[r2SCAN ΔSCF on r2SCAN+rVV10 geometries] TiN(111), with a full layer of NH in the places of the next N, surface Ti atom (bonded to 3 N, and to O of the adsorbate; 0.7 Å above the adsorbate-free surface's top heavy atom) beside adsorbed atomic O, coverage 1.08 per nm² (remark: its lab check passed, but had no case like this; an idealized termination; a bond of the surface opens): XPS chemical shift of Ti 2p3/2 from the substrate component = 0.47 eV, initial-state contribution to the Ti 2p3/2 core-level shift relative to the substrate peak = -1.22 eV, ΔBE_final(Ti 2p3/2) vs. substrate peak = 1.69 eV
[r2SCAN ΔSCF on r2SCAN+rVV10 geometries] hydroxylated anatase TiO2(001) slab with 4.7 terminally bound OH per nm² of surface, surface Ti atom (bonded to 5 O, and to N of the adsorbate; 1.5 Å below the adsorbate-free surface's top heavy atom) beside intact adsorbed imidazole, at a coverage of 0.78/nm² (remark: the real surface's full reconstruction is left out; less sure for a transition metal in a compound): XPS chemical shift of Ti 2p3/2 from the substrate component = -0.02 eV, initial-state contribution to the Ti 2p3/2 core-level shift relative to the substrate peak = -0.15 eV, ΔBE_final(Ti 2p3/2) vs. substrate peak = 0.13 eV